Computed values

formula; system; method; remark; lower bound on log10(r_uptake on Mo(110) / r_uptake on Ta2O5) at 150 °C; lower bound on log10(r_uptake on Mo(110) / r_uptake on Ta2O5) at 250 °C; lower bound on log10(r_uptake on Mo(110) / r_uptake on Ta2O5) at 350 °C; upper bound on log10 of the uptake-rate ratio, Mo(110) to Ta2O5, at 150 °C; upper bound on log10 of the uptake-rate ratio, Mo(110) to Ta2O5, at 250 °C; upper bound on log10 of the uptake-rate ratio, Mo(110) to Ta2O5, at 350 °C
bare Mo(110) as against amorphous Ta2O5 with 4.7 × 10¹⁴ OH/cm²; initial uptake of tetrakis(dimethylamido)molybdenum with no inhibitor, precursor at 10 Pa; transition-state theory on rev-vdW-DF2//r2SCAN+rVV10 (no better than guessing on published processes); "this method missed its lab check on sticking probabilities; first steps on ideal surfaces, not a film's selectivity; one patch of a glass that a learned potential made; the limits are for a further step that takes 1 s or no time; the slab has a lower form; this approach missed its lab check on selectivity; uptake on Mo(110) may be too high"; 0.0; 0.0; 0.0; 2.6; 3.1; 3.5